Computed values

Formula	Case	Theory	Remark	Result
Si(110) surface with all other surface sites capped by H	reaction Ga(C2H5)3(g) → Ga(C2H5)2* + C2H5* (dissociative adsorption) at two bonded surface atoms (bare Si and bare Si), 1.25 nm² slab cell	HSE06-D3(BJ)//r2SCAN+rVV10 with a ωB97M-V cluster correction	not checked against measurements	adsorption energy before reaction (negative if bound) -0.92 eV; reaction energy (from the separated reactants to the product) -3.21 eV
α-cristobalite SiO$_2$(101) slab terminated by 4.9 single Si–OH groups per nm² of surface	etch step (*O)3Si(CH3) + HCl(g) → (*O)3SiCl + CH4(g) (HCl replacing CH3), periodic slab with a lateral area of 1.63 nm²	HSE06-D3(BJ)//r2SCAN+rVV10 with a ωB97M-V cluster correction	not checked against measurements	adsorption energy before reaction (negative if bound) -0.39 eV; reaction energy (from the separated reactants to the separated products) -0.85 eV; reaction energy (from the separated reactants to the adsorbed products, before desorption) -0.99 eV; desorption energy of the gaseous product 0.15 eV
Si(001)-(2×1)-Cl surface	reaction Si2H6(g) + Cl* → SiH3* + SiH3Cl(g) (exchange with a surface group; the two bonds swap partners) at a surface Ge atom next to Si, 2.36 nm² slab cell	ωB97M-V//r2SCAN+rVV10	not checked against measurements	adsorption energy before reaction (negative if bound) -0.28 eV; reaction energy (from the separated reactants to the separated products) -0.80 eV; reaction energy (from the separated reactants to the adsorbed products, before desorption) -0.84 eV